First-principles data

According to r²SCAN, Fe₂Co₅ (space group P-1, triclinic) has a second-order elastic constant C11 of 401 GPa, a second-order elastic constant C12 of 99.8 GPa, a second-order elastic constant C13 of 104 GPa, a second-order elastic constant C22 of 371 GPa, a second-order elastic constant C23 of 130 GPa and a second-order elastic constant C33 of 368 GPa.